First-principles data

r²SCAN predicts that ZrIn2Al [I4/mmm] has a density of states within about 0.4 eV of the Fermi level of 0.322 states/eV per atom.

r2SCAN+D3(BJ) gives a neutral Cu vacancy in Sc4PdCu2Ga [R-3m] (32-atom cell) a density of states within about 0.4 eV of the Fermi level of 0.674 states/eV per atom.

vdW-DF gives a neutral In vacancy (7-fold site) in Ba3Mg2In7 [C2/m] (36-atom cell) a density of states within about 0.4 eV of the Fermi level of 0.475 states/eV per atom.

PBEsol predicts that Ga replacing Fe (Ga_Fe) (site 1 of 2) in Fe3O4 [Amm2] (1-in-18 replacement) (remark: doubtful: the cell isn't fully relaxed) has a density of states within about 0.4 eV of the Fermi level of 0.517 states/eV per atom, a spin polarisation near the Fermi level of -8.82 %, a net spin moment of the cell of 5.092 μB and a largest spin moment on one atom of 3.524 μB.